First-principles data

Sr3Co2O6 (C2/c, No. 15), (010)-oriented surface, on: cation by r2SCAN+U (remark: with the H2O and NH3 split) → H2O adsorption energy minus NH3 adsorption energy on a metal/metalloid cation -0.87 eV
Ti2Co7 (Fmmm, No. 69) by r2SCAN → modulus of rigidity 78 GPa, elastic modulus (E) 205 GPa
Sc5Zr5Ga6 (Amm2) by r2SCAN (remark: 34% if the elements aren't told apart) → Wulff area fraction of the main facet family 23 %
ZrTe5 (zirconium pentatelluride) (Cmcm, No. 63), (041)-oriented surface by r2SCAN+D4 → E_surf 0.20 J/m2
NdAsO4 (neodymium(III) arsenate) (I41/amd, No. 141), C_As center by r2SCAN+rVV10, against HSE06's band edges (remark: 4f levels left out) → depth of the deepest energy level introduced by carbon 2.76 eV, carbon acceptor depth relative to the valence band edge 2.76 eV
L10 NiCu (P4/mmm, No. 123), (101)-oriented surface by the study of adsorption in BEEF-vdW (on RPBE's structures) → BEEF-vdW ensemble standard deviation of the COOH adsorption energy 0.22 eV, BEEF-vdW ensemble uncertainty in the adsorption energy difference between COOH and HCOO 0.16 eV, BEEF-vdW ensemble standard deviation of the HCOO adsorption energy 0.26 eV
Li2Pd13 (P-1, No. 2), (2-10)-oriented surface by BEEF-vdW, on RPBE's structures → BEEF-vdW hydrogen adsorption energy E_ads -0.42 eV, BEEF-vdW sulfur adsorption energy E_ads -1.75 eV, hydrogen adsorption energy minus sulfur adsorption energy with the BEEF-vdW functional 1.34 eV
Ti5Te4 (I4/m), (110) surface by r2SCAN (remark: on (110), N next to Ti, H to Te and Ti) → NH3 dissociation barrier relative to the adsorbed molecule at the r2SCAN level 2.08 eV, Ea(NH3(g) dissociative adsorption, r2SCAN) 1.01 eV, ETS for NH3 dissociation in r2SCAN 1.011 eV
BiMg7Ta16O48 (Fmmm, No. 69), (111)-oriented surface by r2SCAN → E_surf 1.15 J/m2
Ca2HfF8 (C2/m) by r2SCAN+rVV10 → ΔHf -4.18 eV per atom
CaDy2Te4 (P2/m, No. 10) by r2SCAN (remark: 4f moments left out) → net magnetization 0.00 Bohr magnetons per atom
TlI-type tin(II) sulfide, Al_i center by r2SCAN+rVV10, against HSE06's band edges → deepest defect level measured from the nearest band edge 0.22 eV
Lu2(HPO3)3 (Pnma, No. 62) by r2SCAN → stabilization energy due to electron self-trapping 1.97 eV, electron polaron level depth (E_CBM − ε_pol) 5.16 eV
Ta5Ni8 (R-3m, No. 166), (01-12)-oriented surface, ISPIN = 1 by r2SCAN → E_surf 2.52 J/m2
Pd4GeAs3 (Pm), (011) surface by the study of adsorption in HSE06 (starting from r2SCAN's structures) → hybrid-DFT (HSE06) adsorption energy for *H -0.066 eV
Rb16CoFe15F48 (Fmmm, No. 69) by r2SCAN+U → net magnetization 0.01 Bohr magnetons per atom
Ba2InSbSe5 (Cmc21, No. 36), neutral V_Se center by r2SCAN+rVV10 → vacancy-induced change in total magnetic moment 0.00 Bohr magnetons
LuSi (Cmcm) by r2SCAN → net magnetization 0.00 Bohr magnetons per atom
ScInS3 (Cmc21) by QSGW with the vertex → QP energy gap at the vertex-corrected QSGW level 3.16 eV, minimum vertical gap Eg,dir at the vertex-corrected QSGW level 3.25 eV
CuAu5Si (P4/mmm, No. 123) by r2SCAN → bulk modulus K 145 GPa
Ba7Sr8MnO16 (C2/m, No. 12), (10-1)-oriented surface by r2SCAN → E_surf 0.47 J/m2
K2PbO3 (Cmc21) by HSE06+D3 → net magnetization 0.00 Bohr magnetons per atom
BaSnS3 (Pnma, No. 62) by r2SCAN → depth of the in-gap state of the self-trapped hole 0.46 eV, self-trapped hole (STH) binding energy 0.058 eV
SnMoO4 (I41md, No. 109) by r2SCAN → ρ 6.55 g cm⁻³, decomposition energy ΔEd (compound minus competing phases) 72 meV per atom, atomisation energy per atom 5.29 eV per atom, DOS(EF) 0.12 per eV per atom